DFT results

[G₀W₀@PBE] Rb2SBr6 [Fm-3m], start: PBE: minimum direct band gap from G0W0 on top of PBE = 2.86 eV, Eg^dir − Eg (G₀W₀, PBE starting point) = 0.31 eV